First-principles data

CaCuF5 [C2/c], Na substituting for Ca, 1 in 4 by r2SCAN+D3(BJ)-ATM (remark: not the ground state) → net spin magnetic moment per cell 7 Bohr magnetons, maximum spin magnetic moment on a single atom 1.125 Bohr magnetons
RbBrCl2 [P63/mmc], neutral Rb vacancy, 32-atom cell by DFT-r2SCAN → net spin magnetic moment per cell 1 Bohr magnetons, maximum spin magnetic moment on a single atom 0.055 Bohr magnetons
CuAu-ordered CuAlSe2, Cu-site Ni (NiCu), site fraction 1/8 by MS-B86bl → net spin magnetic moment per cell 0.999 Bohr magnetons, maximum spin magnetic moment on a single atom 0.622 Bohr magnetons
Ca2Sb2O7 [Fd-3m], neutral Ca-on-Sb antisite, 44-atom cell by DFT-PBEsol → net spin magnetic moment per cell 3 Bohr magnetons, maximum spin magnetic moment on a single atom 0.485 Bohr magnetons
ZnGa2SnN4 [No. 25], neutral vacant Ga site (VGa), 32-atom supercell by DFT-PBEsol (remark: doubtful: the moment doesn't fit the electron count, so bands are partly filled on this k-mesh) → net spin magnetic moment per cell 2.107 Bohr magnetons, maximum spin magnetic moment on a single atom 0.625 Bohr magnetons
alpha-PbO [P4/nmm], Ru substituting for Pb, 1 in 16 by rVV10 (remark: doubtful: the cell isn't fully relaxed) → net spin magnetic moment per cell 2.148 Bohr magnetons, maximum spin magnetic moment on a single atom 1.425 Bohr magnetons
enargite-type Cu3PSe4, Cu-site Mn (MnCu) (site 2 of 2), site fraction 1/12 by DFT-PBEsol (remark: doubtful: the moment doesn't fit the electron count, so bands are partly filled on this k-mesh) → net spin magnetic moment per cell 4.222 Bohr magnetons, maximum spin magnetic moment on a single atom 3.706 Bohr magnetons
Ni2GeO4 [No. 227], Ni-site Si (SiNi), site fraction 1/8 by r2SCAN+rVV10 → net spin magnetic moment per cell 14 Bohr magnetons, maximum spin magnetic moment on a single atom 1.663 Bohr magnetons
MgAgP [F-43m], neutral P-on-Mg antisite, 24-atom cell by DFT-HSE06 (remark: doubtful) → net spin magnetic moment per cell 0.000 Bohr magnetons, maximum spin magnetic moment on a single atom 0.000 Bohr magnetons
W4STe7 [P3m1], neutral Te vacancy (site 3 of 7), 36-atom cell by DFT (LDA) → net spin magnetic moment per cell 0.000 Bohr magnetons, maximum spin magnetic moment on a single atom 0.000 Bohr magnetons
4H-SiC [P63mc], Cd substituting for Si (site 2 of 2), 1 in 16 by DD-r2SCANH (remark: doubtful) → net spin magnetic moment per cell 0.500 Bohr magnetons, maximum spin magnetic moment on a single atom 0.093 Bohr magnetons
Ba2LaTaO6 [No. 148], Ta-site Y (YTa), site fraction 1/4 by SOGGA → net spin magnetic moment per cell 1.998 Bohr magnetons, maximum spin magnetic moment on a single atom 0.202 Bohr magnetons
Li2FeAlO4 [No. 31], O-site N (NO) (site 2 of 3), site fraction 1/16 by PBEsol+U → net spin magnetic moment per cell 19 Bohr magnetons, maximum spin magnetic moment on a single atom 4.058 Bohr magnetons
SrH4N2 [No. 70], Sr-site Sc (ScSr), site fraction 1/4 by rVV10 (remark: doubtful) → net spin magnetic moment per cell 0.001 Bohr magnetons, maximum spin magnetic moment on a single atom 0.000 Bohr magnetons
tetradymite-type Sb2SeTe2, Sb-site Ti (TiSb), site fraction 1/14 by mTASK (remark: doubtful) → net spin magnetic moment per cell 1 Bohr magnetons
hexagonal HgO, Hg-site Co (CoHg), 8.33% Co doping by vdW-DF-C09 (remark: doubtful: the moment doesn't fit the electron count, so bands are partly filled on this k-mesh) → net spin magnetic moment per cell 3.484 Bohr magnetons, maximum spin magnetic moment on a single atom 2.598 Bohr magnetons